- N_O in a-InGaZnO4, O site whose first coordination shell was In, Zn, In and In at 2.06, 2.16, 2.21 and 2.24 Å, respectively: r²SCAN (remark: a learned potential made the glass; not checked against measurements, and a related check on crystals missed; a single hole may be bound too weakly; one site in one model; includes a lasting rearrangement of the glass; the holes would rather be in the valence band) U_eff 0.74 eV
- self-trapped holes (a peroxide at charge +2) in amorphous In-Ga oxide (In:Ga = 1:1), on atoms within a few Å of an O site at the top of the valence band, originally bonded to Ga at 1.87 Å, In at 2.04 Å, In at 2.23 Å: DD-PBE0 (remark: a learned potential made the glass; not checked against measurements, and a related check on crystals missed; a single hole may be bound too weakly; one site in one model; a lower form of another sort isn't counted) U_eff -0.80 eV
- C vacancy near the interface of SiO2 on 4H-SiC(11-20), 0.8 Å into the 4H-SiC from interface 2, at a site bonded to 1 O + 3 Si: HSE (remark: one site in one model; the defect moves or rebonds away from this site; includes a wider rearrangement of the stack; this method missed its lab check) U_eff = E(q+1) + E(q−1) − 2E(q) at q = +1 -0.36 eV, U_eff = E(q+1) + E(q−1) − 2E(q) at q = 0 1.79 eV, U_eff = E(q+1) + E(q−1) − 2E(q) at q = -1 -0.11 eV
- interface-adjacent O vacancy in the Al2O3/4H-SiC(0001) heterostructure, Al2O3/4H-SiC interface #1 (Si-face, (0001)), 5.9 Å on the amorphous Al2O3 side, bonded to 3 Al: TASK (remark: one site in one model; includes a wider rearrangement of the stack; not converged with the cell's size; a lower structure may be missing; the same calculation in HSE06 missed its lab check) U_eff = E(q+1) + E(q−1) − 2E(q) at q = +1 -1.06 eV
- a-Al2O3/a-In3GaZn2O8 interface with a nearby oxygen vacancy, site with 2 Ga and 1 Zn neighbors in amorphous In3GaZn2O8, 2.3 Å away from interface 1: HISS (remark: one site in one model; includes a wider rearrangement of the stack; not converged with the cell's size; a lower structure may be missing; the same calculation in HSE06 missed its lab check) U_eff = E(q+1) + E(q−1) − 2E(q) at q = +1 -1.35 eV
- interstitial O in amorphous In-Ga-Zn oxide (In:Ga:Zn = 10:1:1), at a site where it rests at charge 0 as a peroxide ion, with O bonded to In at 2.28 Å, In at 2.28 Å, and O bonded to Ga at 1.92 Å, In at 2.23 Å, In at 2.60 Å: HSE06 (relaxed in HSE06) (remark: a learned potential made the glass; not checked against measurements, and a related check on crystals missed; one site in one model; includes a lasting rearrangement of the glass) U_eff -0.54 eV
- interstitial O2 in an amorphous In–Ga–Zn oxide with atomic ratio In:Ga:Zn = 1:3:6, site: beside a void, form at q = 0: triplet O2, metal bonds: none on either O: r²SCAN (remark: a learned potential made the glass; not checked against measurements, and a related check on crystals missed; one site in one model) U_eff -0.08 eV
- N on O's site in amorphous In-Zn oxide (In:Zn = 1:3), at an O site originally bonded to Zn at 1.93 Å, Zn at 2.02 Å, Zn at 2.03 Å, In at 2.11 Å: HSE06 (relaxed in HSE06) (remark: a learned potential made the glass; not checked against measurements, and a related check on crystals missed; one site in one model) U_eff -0.13 eV
- interstitial O in amorphous In-Ga-Zn oxide (In:Ga:Zn = 2:1:1), at a site where it rests at charge 0 as a peroxide ion, with O bonded to Ga at 2.05 Å, In at 2.49 Å, In at 2.60 Å, and O bonded to In at 2.15 Å, In at 2.21 Å: HSE06 (relaxed in HSE06) (remark: a learned potential made the glass; not checked against measurements, and a related check on crystals missed; one site in one model; includes a lasting rearrangement of the glass) U_eff -1.45 eV
- interstitial H near the interface of Si4O5N2 on Si(001), 1.3 Å into the Si from interface 1, bonded to 1 Si at charge +1, bonded to 1 Si at charge -1: HSE (remark: one site in one model; includes a wider rearrangement of the stack; a lower state of another sort isn't counted; not converged with the cell's size; its depth differs with its charge; this method missed its lab check) U_eff = E(q+1) + E(q−1) − 2E(q) at q = 0 -1.49 eV
- substitutional nitrogen impurity (N_O) in amorphous In-Ga-Zn-O of composition In:Ga:Zn = 2:1:2, at the oxygen site bound to zinc at 1.93 and 1.93 Å and to indium at 2.16 and 2.22 Å prior to defect formation: r²SCAN (remark: a learned potential made the glass; not checked against measurements, and a related check on crystals missed; a single hole may be bound too weakly; one site in one model) U_eff 0.29 eV
- oxygen vacancy (V_O) in the vicinity of the Al2O3/GaN(0001) interface, 2.7 Å inside the a-Al2O3 layer, measured from interface 1 with the Ga-face (0001) of GaN, site bonded to 3 Al atoms: r²SCAN (remark: one site in one model; includes a wider rearrangement of the stack; a nearby site is lower; a lower state of another sort isn't counted; the carrier is trapped on other atoms nearby; not converged with the cell's size; a lower structure may be missing; the same calculation in HSE06 missed its lab check) U_eff = E(q+1) + E(q−1) − 2E(q) at q = +1 -0.87 eV
- substitutional nitrogen impurity (N_O) in an amorphous oxide of Ga and Zn in the atomic ratio 5:1, O site originally coordinated by three Ga atoms at 1.81, 1.87 and 1.96 Å: HSE06 (relaxed in HSE06) (remark: a learned potential made the glass; not checked against measurements, and a related check on crystals missed; one site in one model) U_eff -0.02 eV
- self-trapped holes (peroxide, charge state +2) in amorphous In-Zn-O (In:Zn = 1:2), on atoms within a few Å of an O site at the top of the valence band, originally bonded to Zn at 1.91 Å, Zn at 2.00 Å, In at 2.11 Å, Zn at 2.40 Å: HISS (remark: a learned potential made the glass; not checked against measurements, and a related check on crystals missed; a single hole may be bound too weakly; one site in one model) U_eff -0.60 eV
- Ge dangling bond with two Ge and one O back bonds near the Ge(001)/Al2O3 interface, depth 0.8 Å in the Ge, upper (001) face against Al2O3, interface 1: TASK (remark: one site in one model; the same calculation in HSE06 failed its lab check on Si and SiC) U_eff = E(q+1) + E(q−1) − 2E(q) at q = 0 0.53 eV
- an interstitial O2 molecule in amorphous In-Ga oxide (In:Ga = 3:1), at a site beside a void where it rests at charge 0 as a triplet O2 molecule, with O bonded to In at 2.57 Å, and O bonded to In at 2.47 Å: HISS (remark: a learned potential made the glass; not checked against measurements, and a related check on crystals missed; one site in one model) U_eff 0.35 eV
- Si dangling bond (three O back bonds) near the SiO2/Si(001) interface (model 3), 3.6 Å into the a-SiO2 from interface 2: r²SCAN (remark: one site in one model; a lower electronic state wasn't relaxed; the same calculation in HSE06 missed its lab check) U_eff = E(q+1) + E(q−1) − 2E(q) at q = 0 1.73 eV
- substitutional nitrogen impurity (N_O) in amorphous In-Ga-Zn-O of composition In:Ga:Zn = 4:1:1, O site, original bond lengths 2.02 Å (Zn) and 2.16, 2.16, 2.39 Å (In): DD-PBE0 (remark: a learned potential made the glass; not checked against measurements, and a related check on crystals missed; a single hole may be bound too weakly; one site in one model) U_eff 0.19 eV
- interstitial O2 in a-In2O3, at a site beside a void where it rests at charge 0 as a triplet O2 molecule, with O bonded to In at 2.62 Å, In at 2.64 Å, and O bonded to no metal: HSE06 (relaxed in HSE06) (remark: a learned potential made the glass; not checked against measurements, and a related check on crystals missed; one site in one model) U_eff 0.41 eV
- interstitial O in amorphous In-Zn oxide (In:Zn = 5:1), at a site where it rests at charge 0 as a peroxide ion, with O bonded to In at 2.11 Å, In at 2.17 Å, and O bonded to In at 2.12 Å, In at 2.16 Å: DD-PBE0 (remark: a learned potential made the glass; not checked against measurements, and a related check on crystals missed; a single hole may be bound too weakly; one site in one model; includes a lasting rearrangement of the glass; a lower form of another sort isn't counted) U_eff -1.68 eV
- O at an interstitial site in amorphous In-Ga-Zn oxide (In:Ga:Zn = 3:1:1 at. ratio), site with a peroxide configuration at q = 0, one O bonded to two In (2.19, 2.25 Å), the other to Zn (2.05 Å) and In (2.23 Å): HSE06 (relaxed in HSE06) (remark: a learned potential made the glass; not checked against measurements, and a related check on crystals missed; one site in one model; includes a lasting rearrangement of the glass) U_eff -0.80 eV
- interstitial molecular O2 in amorphous gallium zinc oxide (Ga:Zn = 2:1), at the edge of a void, where it stays an S = 1 O2 molecule at net charge 0, one O with no metal neighbor and the other attached to Zn at 2.49 Å: DD-PBE0 (remark: a learned potential made the glass; not checked against measurements, and a related check on crystals missed; one site in one model) U_eff 0.22 eV
- O at an interstitial site in amorphous In-Zn oxide (In:Zn = 2:1 at. ratio), at a site where it rests at charge 0 as a peroxide ion, with O bonded to Zn at 2.02 Å, In at 2.31 Å, and O bonded to In at 2.12 Å, Zn at 2.15 Å, Zn at 2.16 Å: r²SCAN (remark: a learned potential made the glass; not checked against measurements, and a related check on crystals missed; a single hole may be bound too weakly; one site in one model; a lower form of another sort isn't counted) U_eff -0.55 eV
- an O vacancy near the interface of Al2O3 on Al0.25Ga0.75N(0001), 4.7 Å into the amorphous Al2O3 from interface 2, the N face, (000-1), of Al0.25Ga0.75N against Al2O3, at a site bonded to 3 Al: r²SCAN (remark: one site in one model; a lower structure may be missing; the same calculation in HSE06 missed its lab check) U_eff = E(q+1) + E(q−1) − 2E(q) at q = +1 0.41 eV